amorphous In-Ga mixed oxide with a molar In-to-Ga ratio of 2:1, O atom (bonded to 1 In and 2 Ga; 3.15 Å from the defect) at an O vacancy holding one H (charge -1; as H on metal; the missing O was bonded to 2 In and 2 Ga; nearest metals In at 1.9 Å, Ga at 1.9 Å, Ga at 2.1 Å, In at 2.6 Å and Ga at 3.5 Å) | DFT (r2SCAN) (remark: such values missed their lab check; a learned potential made the glass; metals trap two of the electrons, and in HSE06 such forms are almost never as stable as charge +1) | ¹⁷O quadrupole coupling constant (C_Q): 3.63 MHz | quadrupolar asymmetry parameter η$_Q$: 0.34
monoclinic HfO2 (space group P21/c), C on O's site next to W on Hf's site, charge +1, spin 1/2, on the O site with 4 Hf at a mean 2.20 Å, about C1 symmetry, nucleus: O with 3 Hf at 2.03 to 2.14 Å, 2.9 Å from the atom with the most spin | PBEsol on HSE06 geometries (remark: this charge is never the stable one) | ¹⁷O isotropic hyperfine coupling constant: -5.24 MHz | A$_{dip}$(¹⁷O) (A∥ = A$_{iso}$ + 2A_dip): -3.75 MHz | ¹⁷O C$_Q$: -0.52 MHz | integrated spin magnetization in the atom's Voronoi volume: 0.026 electrons
cluster of 6 Co atoms on the bare IrO$_2$(110) surface, prior to any reaction with the substrate | r²SCAN+rVV10 (remark: this method missed its lab check; may include a change of the surface itself; the thin slab distorts) | total energy difference, heaped or upright configuration minus flat-lying configuration: 0.38 eV
amorphous InGaZnO4 (cooled at 3 K/ps), Zn atom (bonded to 4 O at 1.92 to 2.04 Å), defect-free, quenched sample 6 | HSE06 on r²SCAN geometries (remark: such values missed their lab check; a learned potential made the glass) | zinc-67 quadrupolar coupling C_Q: 17.3 MHz
amorphous In-Zn mixed oxide with a molar In-to-Zn ratio of 1:1, O atom (neighbours Zn at 1.99 Å (which has 4 O), In at 2.13 Å (5 O), In at 2.14 Å (5 O), In at 2.15 Å (5 O); 2.81 Å from the defect) at an O vacancy (charge +2; the missing O was bonded to 3 In and 1 Zn; nearest metals In at 2.0 Å, Zn at 2.2 Å, In at 2.4 Å, In at 2.5 Å and In at 3.5 Å) | r²SCAN ΔSCF (remark: not checked against measurements; a learned potential made the glass; without the cell's charged background, about 0.2 eV higher per unit of positive charge) | core-electron binding energy shift ΔCEBE of O 1s from the O mean in the defect-free film: 0.86 eV
fluorinated anatase TiO2(101), with 5.2 terminal F and 5.2 bridging F per nm², surface Ti atom (bonded to 2 F and 4 O, and to N of the adsorbate; 1.3 Å below the adsorbate-free surface's top heavy atom) beside intact adsorbed pyridine, coverage 0.86 per nm² | r²SCAN ΔSCF on r²SCAN+rVV10 geometries (remark: its lab check passed, but had no case like this; its calibration, in a metal, may not carry over; less sure, as electrons probably drifted into a level that the hole pulls down; less sure for a transition metal in a compound) | Ti 2p3/2 core-level binding energy (CLBE, from the surface's pre-adsorption vacuum level, aligned to one measured peak): 465.69 eV
Pca2_1 HfO$_2$ (100) slab in vacuum (6 cation layers), polar axis c, 1×2 cell, bare, doped with 1 Ta for Hf and 1 N for O per 51 Å² cell, dopants in the middle layers | PBEsol on r²SCAN+rVV10 geometries (remark: not checked against measurements; the doped film is only metastable) | E$_{sol}$ relative to monoclinic TaON (taken up) and monoclinic HfO$_2$ (given off): 0.580 eV per Ta | unsigned change in vacuum-level step relative to the undoped film: 0.05 eV
hexagonal silicon carbide (space group P6$_3$mc, hexagonal), interstitial Na atom at the C-type core of the Frank partial of vacancy character, 4H polytype, b = 1/4[0001], ξ along ⟨11-20⟩, faulted (0001) plane, lowest-energy core among those searched, 12.3 Å line length per defect | DFT (r2SCAN) (remark: this method missed its lab check in Si; the clean core has a lower form, which was corrected for; the core shifts or is rebuilt, so it depends on the defects' spacing) | segregation energy from the bulk (charge state +1) to the dislocation core (charge state 0), Fermi level at mid-gap, sign chosen so that positive means attraction: 4.02 eV | E$_b$ to the dislocation (q = +1, E$_b$ > 0 attractive): 3.88 eV
amorphous phase of HfAl$_2$O$_5$, one Ar atom, energetically preferred site in one glass model, centered 2.27 Å from the nearest atom of the unperturbed network, closest approach Ar–O at 2.67 Å | rev-vdW-DF2 on r²SCAN+rVV10 geometries (remark: not checked against measurements; a learned potential made the glass) | binding energy of the dissolved species in the host (free gas as zero, negative if bound): 1.24 eV
the transition state in the aqueous cleavage of the Ge-Si bond of Ge(SiH3)(OH)2-SiH3 (a cluster model of SiGe) by HF, no further explicit waters, etchant at 1 mol/L, direct path with no adduct; at this point: Ge-F forms, Ge-Si breaks and H transfer | B3LYP-D4/C-PCM | Ge(central)–Si(leaving) bond length: 2.759 angstrom | imaginary frequency (absolute value): 1077 cm^-1 | d(Ge–F) of the forming bond: 2.462 angstrom | attack angle relative to the bond to the leaving group: 71 degrees
organosilicate glass (SiCOH) with one methyl group to each Si (modelled as Si22C22O33H66), one NO molecule, at one cell's bottleneck, centred 2.22 Å from the nearest atom of the undisturbed glass, closest contact O to H 2.39 Å | rev-vdW-DF2 on r²SCAN+rVV10 geometries (remark: not checked against measurements; the glass is a bond-switching model; the search can miss sites where the gas takes an electron or reacts; the gas only turns or shifts at the saddle; the barrier is only a lower bound for its path; a lower path may be missing) | activation energy for permeation, from the gas phase to the top of the easiest path through the glass: 0.16 eV | E$_a$ for diffusion (highest transition state on the easiest route through the glass vs. the most stable site): 0.41 eV
gaseous CoFCl(tmeda), name: chlorofluoro(tetramethylethylenediamine)cobalt | G0W0@ωB97X-D3(BJ)//ωB97X-D3(BJ) (remark: not checked against measurements) | binding energy of occupied level 1, counted from the highest, with levels of like energy grouped: 8.4 eV | binding energy of occupied level 2, counted from the highest, with levels of like energy grouped: 9.0 eV | binding energy of occupied level 3, counted from the highest, with levels of like energy grouped: 9.1 eV | binding energy of occupied level 4, counted from the highest, with levels of like energy grouped: 9.3 eV | binding energy of occupied level 5, counted from the highest, with levels of like energy grouped: 9.7 eV | binding energy of occupied level 6, counted from the highest, with levels of like energy grouped: 9.7 eV
cubic tungsten (space group Im$\bar{3}$m, cubic), Cr substituting for W at a ⟨100⟩ edge dislocation, dislocation with b = ⟨100⟩ lying along ⟨011⟩ in the (011) slip plane, defect–image distance 8.9 Å along the line | DFT (PBEsol) | nearest-neighbor distance of Cr at the dislocation core: 2.46 angstrom | q_Löwdin(Cr) at the dislocation core: 0.28 e | lowest-energy site to core center distance: 1.7 angstrom | excess Voronoi volume of the lowest-energy site, evaluated in the undecorated dislocation core: -5.7 %
gaseous Y(NCO)3, name: tris(isocyanato)yttrium | binary-encounter-Bethe (BEB) theory on Hartree-Fock orbitals with an ωB97M-V threshold (remark: not checked against measurements) | maximum total EI cross section: 15.5 Å² | electron ionization (EI) cross-section peak energy: 93 eV
the reaction Ir(CH2CHCH2)(CO)3* → Ir(CH2CHCH)(CO)3* + H* on Ir(211) precovered with 5.5 H per nm², 1.82 nm² cell | harmonic transition-state theory on r²SCAN+rVV10//rev-vdW-DF2 (remark: the same calculation in rev-vdW-DF2 missed its lab check on clean surfaces' barriers; an adsorbed state may be short-lived; it may split as it lands; may be too fast, as any rise to the separated fragments isn't counted) | lg(k$_{fwd}$/s⁻¹) at 200 °C: 7.3 | lg(k$_{fwd}$/s⁻¹) at 300 °C: 8.3 | lg(k$_{fwd}$/s⁻¹) at 400 °C: 9.0
polar o-Hf$_{0.5}$Zr$_{0.5}$O$_2$ with 6.25% of the cations replaced by Lu and 1.56% of the O sites left vacant as compensation, (001)-oriented film at 0% epitaxial strain, biaxial, one Hf$_{15}$Zr$_{15}$Lu$_2$O$_{63}$ special quasirandom structure, uniform switching through the Pbcm phase, oxygen ions passing through the cation planes | HSE06 on r²SCAN+rVV10 geometries (remark: not checked against measurements) | polarisation switching barrier: 184.0 meV per formula unit